First-principles data

At the PBEsol level, orthorhombic NbRhAl₂ (Cmmm) shows a Debye temperature ΘD from the average sound velocity of 480.7 K.
According to r2SCAN, orthorhombic Fr₃KBrCl₃ (Amm2) has a Debye temperature ΘD from the average sound velocity of 113.4 K.
According to r2SCAN, tetragonal Hf₂IrRhAs₂ (P-4m2) has a Debye temperature ΘD from the average sound velocity of 292.2 K.
According to PBEsol, rhombohedral K₂HF (R-3m) has a Debye temperature ΘD from the average sound velocity of 322.4 K.
At the PET-OMat-S (machine-learned potential) level, tetragonal Co₂Ni₅Ir (I4/mmm) shows a Debye temperature ΘD from the average sound velocity of 445.9 K.
According to PBEsol, Ti2NbZn (I4/mmm) has a Debye temperature ΘD from the average sound velocity of 363.6 K.
At the vdW-DF2 level, SrBaCaNSb (Pmmm) shows a Debye temperature ΘD from the average sound velocity of 285.6 K.
At the PBEsol level, tetragonal YRuZn₂ (I4/mmm) shows a Debye temperature ΘD from the average sound velocity of 272.1 K.
According to PBEsol, LaTlSeTe (R3m) has a Debye temperature ΘD from the average sound velocity of 169.5 K.
At the PBEsol level, rhombohedral CaZrP₂ (R3m) shows a Debye temperature ΘD from the average sound velocity of 418.1 K.
According to SevenNet-l3i5 (machine-learned potential), NbAl4 (Cm) has a Debye temperature ΘD from the average sound velocity of 340.4 K.
At the r2SCAN level, triclinic Fr₃CsH₄O₄ (P1) shows a Debye temperature ΘD from the average sound velocity of 159.3 K.
According to PBEsol, monoclinic K₅H₃F₂ (C2/m) has a Debye temperature ΘD from the average sound velocity of 324.2 K.
According to PET-OMAD-S (machine-learned potential), monoclinic magnesium tantalate (MgTa₂O₆) (C2/m) has a Debye temperature ΘD from the average sound velocity of 362.4 K.
According to PBEsol, Ga4AlPSb4 (R3m) has a Debye temperature ΘD from the average sound velocity of 275.0 K.
At the PET-OMat-S (machine-learned potential) level, monoclinic Pd₂Pt₃Te (C2/m) shows a Debye temperature ΘD from the average sound velocity of 185.4 K.
According to PET-OMAD-S (machine-learned potential), monoclinic Sr₃Y₂Pt₄ (C2/m) has a Debye temperature ΘD from the average sound velocity of 179.2 K.
At the r2SCAN level, SrRh5P2 (Immm) shows a Debye temperature ΘD from the average sound velocity of 355.0 K.
According to PBEsol, orthorhombic MgZr₃ (Fmmm) has a Debye temperature ΘD from the average sound velocity of 333.6 K.
According to PBEsol, Ta11Nb (Cmmm) has a Debye temperature ΘD from the average sound velocity of 263.8 K.
According to PBEsol, rhombohedral SrMgSe₂ (R-3m) has a Debye temperature ΘD from the average sound velocity of 293.9 K.
At the SevenNet-0 (machine-learned potential) level, monoclinic Pb₂Ti₄O₉ClF (Cm) shows a Debye temperature ΘD from the average sound velocity of 343.6 K.
At the PBEsol level, orthorhombic NbSiC₂ (Pmn2₁) shows a Debye temperature ΘD from the average sound velocity of 504.5 K.
At the PBEsol level, tetragonal WRhPt (I4mm) shows a Debye temperature ΘD from the average sound velocity of 377.0 K.